Computed values

We ran DFT-r2SCAN on the yttrium-hydrogen pair (Y_{Hf}–H_{i}) in orthorhombic Hf1 O2 (space group Pca21) (charge +1, C1 symmetry, atom: the defect's H, with 1 O and 2 Hf as neighbours) and found that its H···A distance (A = nearest acceptor faced by O–H, here O) is 1.98 angstrom, its oxygen–oxygen distance from the donor to the closest acceptor that its O–H bond points towards is 2.67 angstrom and its O–H···O bond angle for the closest acceptor that O–H points towards is 125 degrees.